Calculated properties

| compound | case | theory | remark | ΔE‡ relative to the separated reactants [eV] | activation barrier from the adsorbed state [eV] |
|---|---|---|---|---|---|
| clean NiSi(010) (Pnma setting, b the shortest axis) | reaction [C4H9S]* + Ru(EtCp)2 → EtCp* + [C4H9S]Ru(EtCp) (Ru(EtCp)2 = bis(ethylcyclopentadienyl)ruthenium) at a full inhibitor layer of butanethiol (bound by BuSH → C4H9S* + H*; 4.4 per nm²), 1.13 nm² cell | optB88-vdW//r2SCAN+rVV10 | not checked against measurements; from a constrained structure, not a true saddle; the slab has a lower form | 4.29 | 5.34 |